optB88-vdW//r²SCAN+rVV10 gives H2O adsorbed on a full inhibitor layer of ethanol (bound by EtOH → C2H5O* + ½ H2; 6.7 per nm²) on pristine W(110) (1.48 nm² cell) (remark: r2SCAN+rVV10 missed its lab check on layers' densities and losses; includes a rearrangement of the surface) a molecular ΔE_ads (negative for binding) of -0.37 eV.

rev-vdW-DF2//r²SCAN+rVV10 gives tricarbonyl(trimethylenemethane)ruthenium adsorbed on a full inhibitor layer of acetic acid (bound by AcOH → C2H3O2* + ½ H2; 5.6 per nm²), less one molecule per cell, on bare TiN(100) (1.78 nm² cell) (remark: not checked against measurements) a molecular ΔE_ads (negative for binding) of -0.79 eV.

optB88-vdW//r²SCAN+rVV10 gives MoCl5 adsorbed on a full inhibitor layer of (dimethylamino)trimethylsilane (bound by SiMe3(NMe2) → SiC3H9* + C2H6N*; 0.7 per nm²) on dried non-crystalline SiO₂ featuring exposed, strained Si sites and free OH groups at an areal density of 1.4 nm⁻² (1.45 nm² cell) (remark: not checked against measurements; one patch of a glass that a learned potential made; the slab has a lower form) a molecular ΔE_ads (negative for binding) of -1.13 eV.

r²SCAN+rVV10 gives HfCl4 adsorbed on a full inhibitor layer of ethanethiol (bound by EtSH → C2H5S* + ½ H2; 6.1 per nm²), less one molecule per cell, on pristine Cu(111) (1.48 nm² cell) (remark: not checked against measurements; the inhibitors move aside, over an unknown barrier) a molecular ΔE_ads (negative for binding) of -1.20 eV.